Compound, Space group, Case, Theory, Result
Nb3Se4, "P6_3/m, no. 176", "substitutional As on the Nb site, 1-in-12 replacement", N12, D(E) averaged from about 0.4 eV below to about 0.4 eV above EF 0.472 states/eV per atom
(001) barium chromate surface, "Cmcm, no. 63", t_film = 7.9 Å, DFT-r2SCAN, E_surf 0.3 J/m2